| crystal | method | remark | distance to the nearest Al atom (at the easiest hop's saddle) [Å] | height above the clean surface's outermost atom (at the easiest hop's saddle) [Å] | magnitude of its Hirshfeld spin moment (at the easiest hop's saddle) [μB] |
|---|---|---|---|---|---|
| a single Mo adatom on Al(111) with In in a quarter of its top layer | r²SCAN+rVV10 | functionals disagree on its spin; the added element's arrangement is assumed | 2.35 | 0.45 | 1.68 |